Simulation summary

Os2Te3Se (R-3) | r2SCAN | shear modulus 96.3 GPa | Young's modulus 236 GPa
Fe3Al3Cr2O12 (R-3, No. 148) | r2SCAN+U | shear modulus 120.3 GPa | Young's modulus 308 GPa
C54 TiSi2 (Fddd, No. 70) | r2SCAN | shear modulus 122 GPa | Young's modulus 287 GPa; vs experiment: shear modulus 115 GPa, Young's modulus 258.9 GPa (293 K)
ReMn5H3 (P31m) | PBE | shear modulus 165 GPa | Young's modulus 389 GPa
CrVO4-type InPO4 (Cmcm) | PBE | shear modulus 50 GPa | Young's modulus 127 GPa
BeB2 (P63mc, No. 186) | r2SCAN | shear modulus 152 GPa | Young's modulus 352 GPa; vs experiment: BeB2 (P6/mmm): shear modulus 154 GPa (ceramic, contains a small amount of Be2B, sample density 2.25 g/cm3)
DyReB2 (Pnma, No. 62) | PBE | shear modulus 136 GPa | Young's modulus 335 GPa
VPt (P4/mmm, No. 123) | r2SCAN | shear modulus 137 GPa | Young's modulus 341 GPa
ScCoAl2 (Cmcm) | r2SCAN | shear modulus 59 GPa | Young's modulus 151 GPa
TiMoBC (Cmcm, No. 63) | PBE | shear modulus 177 GPa | Young's modulus 435 GPa
Heusler GdPd2In | r2SCAN | shear modulus 27 GPa | Young's modulus 74 GPa
Sc2AlSi2 (P4/mbm) | r2SCAN | shear modulus 80 GPa | Young's modulus 193 GPa
Sc2NbB6 (P6/mmm, No. 191) | r2SCAN | shear modulus 238 GPa | Young's modulus 532 GPa
K2Tl2Al3F13 (P21/m, No. 11) | r2SCAN+rVV10 | shear modulus 18 GPa | Young's modulus 46 GPa
PbSnS2 (Pmc21, No. 26) | r2SCAN | shear modulus 17.9 GPa | Young's modulus 45 GPa
GdBeSi (P63/mmc, No. 194) | r2SCAN | shear modulus 80.8 GPa | Young's modulus 189 GPa